DFT results

AlC8Co2FeMn4 [C2] | DFT (r2SCAN) | density of states within about 0.4 eV of the Fermi energy: 0.447 states/eV per atom | spin polarisation in the vicinity of the Fermi level: -4.86 %
Y2IrRh [P4/mmm], neutral Ir-on-Rh antisite, 32-atom cell, from the pure elements | r2SCAN+SOC | defect formation enthalpy ΔHf: 0.07 eV
HgS3Se3Zn5 [Pmm2], neutral Se vacancy (VSe) (site 2 of 3), 24-atom cell, from the pure elements | SevenNet-0+D3(BJ) (machine-learned potential) | defect formation enthalpy ΔHf: 3.28 eV
TiV2 [Fd-3m] | DFT (r2SCAN) | a-axis length: 7.092 Å
In4P4SZn(11-20) slab [R3m], 6.2 Å film | DFT (r2SCAN) | electron affinity χ: 4.49 eV
Cu3AsS4 [I-42m], Bi substituting for As, 1 in 4 | r2SCAN+rVV10 | substitution energy: 0.32 eV
tetradymite-type Bi2Se2Te, Ge replacing Te (GeTe), 1 in 7 | vdW-DF3-opt1 (remark: doubtful: it includes the strain energy of another functional's geometry) | substitution energy: 2.13 eV
Rh4Sc5Zr [P4/mmm] | PET-OMat-S (machine-learned potential) | volume: 18.2 A^3/atom
4H-S2Sn [P6_3mc], Pt replacing Sn (PtSn), 1 in 8 | r2SCAN+rVV10 | a-axis length: 3.644 Å | average distance from the dopant site to its 6 nearest neighbors: 2.405 Å | volumetric strain based on volume per atom: -1.929 %
Ag2BeSnTe4 [I-4] | PET-OMat-S (machine-learned potential) | volume: 31.0 A^3/atom
AlRe8Zr3 [P3m1] | MACE-MPA-0 (machine-learned potential) | bulk modulus B: 262 GPa
As2Ga3P [C222], neutral P vacancy (VP), 24-atom cell, from the pure elements | hybrid DFT (HSE06) (remark: doubtful: it includes the strain energy of another functional's geometry) | defect formation enthalpy ΔHf: 3.68 eV
La3ZnO [Imma], neutral Zn vacancy, 30-atom cell, from the pure elements | DFT-PBEsol | defect formation enthalpy ΔHf: 1.90 eV
GaIn3P2Sb2 [P3m1], Sn replacing In (SnIn) (next to 3 P and 1 Sb), 8.33% Sn | DFT (r2SCAN) (remark: doubtful: the moment doesn't fit the electron count, so bands are partly filled on this k-mesh) | total spin magnetic moment of the cell: 0.658 Bohr magnetons | maximum spin magnetic moment on a single atom: 0.099 Bohr magnetons
Mg2NiO3(11-20) slab [P-3m1], 4.5 Å film | DFT-PBEsol | electron affinity χ: 3.51 eV
Ge2Hf2NbTa(001) slab [Immm], 7.3 Å film | DFT (r2SCAN) | density of states within about 0.2 eV of the Fermi energy: 0.547 states/eV per atom
Bi2SbScTe6 [Pm], two-dimensional (2D) nanosheet, 2 layers | r2SCAN+rVV10 (remark: doubtful) | electron affinity χ: 4.84 eV
LuNaSe2(11-20) slab [R-3m], 6.0 Å film | DFT-PBEsol | theoretical band gap: 1.46 eV
NbTe8Zr3 [R-3m] | DFT (r2SCAN) | theoretical band gap: 0.00 eV
InAl4AsSbP3 [Cm] | r2SCAN+D3(BJ) (remark: doubtful: it includes the strain energy of another functional's geometry) | formation energy: -0.50 eV per atom
Al4Ni2PtRu [P4/mmm], Cu replacing Ni (CuNi) (site 1 of 2), 1 in 8 | DFT-PBEsol | substitution energy: 0.81 eV
NSc2Sn2Ti2 [I4/mmm] | WC | volume: 18.1 A^3/atom
delta′-NTi2, Au replacing Ti (AuTi), 1 in 20 | hybrid DFT (HSE06) | density of states within about 0.4 eV of the Fermi energy: 0.346 states/eV per atom
GeNbPt(11-20) slab [P-6m2], 8.6 Å film | DFT (r2SCAN) | γ_surf: 1.56 J m⁻²